Computed values

Calculations on orthorhombic Sr₂₃InZr₄O₃₂ (Cmmm, No. 65) with r2SCAN0 yield a mean atomic volume of 17.1 Å³/atom.

With r2SCAN+rVV10, we obtain for trigonal ZnCoB₄C₁₆N₁₆ (P3̄m1, No. 164) a mean atomic volume of 14.8 Å³/atom.

Calculations on tetragonal K₂HgSnTe₄ (I4̄2m, No. 121) with r2SCAN+rVV10 yield a mean atomic volume of 34.0 Å³/atom.

Calculations on orthorhombic MnFe₁₄Ga (Cmmm, No. 65) with DFT-r2SCAN yield a mean atomic volume of 12.0 Å³/atom.

Calculations on monoclinic Ag₂CdSiS₄ (Pc, No. 7) with DFT-r2SCAN yield a mean atomic volume of 22.3 Å³/atom.

Calculations on rhombohedral BiCr₈Mo₇F₄₈ (R3̄, No. 148) with r2SCAN+U yield a mean atomic volume of 13.1 Å³/atom.

Calculations on rhombohedral HfNF (R3̄m, No. 166) with DFT-HSE06 yield a mean atomic volume of 15.0 Å³/atom.

Calculations on orthorhombic ZrTa₃N₆ (Pmc2₁, No. 26) with DFT-r2SCAN yield a mean atomic volume of 10.2 Å³/atom.

Calculations on trigonal CaZn₂N₂ (P3̄m1, No. 164) with r2SCAN+rVV10 yield a mean atomic volume of 12.1 Å³/atom.

With r2SCAN+rVV10, we obtain for tetragonal MgAl₂GeN₄ (I4̄2m, No. 121) a mean atomic volume of 11.0 Å³/atom.

Calculations on trigonal Co₇Ni₂ (P3̄1m, No. 162) with DFT-PBEsol yield a mean atomic volume of 10.4 Å³/atom.

With r2SCAN+rVV10, we obtain for monoclinic K₂Ba(UO₂)₂(As₂O₇)(SeO₄)₂ (C2/c, No. 15) (no spin) a mean atomic volume of 15.7 Å³/atom.

With r2SCAN+rVV10, we obtain for TlPrTe2 (R-3m) a mean atomic volume of 36.5 Å³/atom.

Calculations on CaB12 (Fm-3m) with DFT-r2SCAN yield a mean atomic volume of 8.1 Å³/atom.

With DFT-r2SCAN, we obtain for cubic Ca₃MgO₄ (Pm3̄m, No. 221) a mean atomic volume of 12.9 Å³/atom.

Calculations on orthorhombic CsNdZnSe₃ (Cmcm, No. 63) with DFT-r2SCAN yield a mean atomic volume of 32.2 Å³/atom.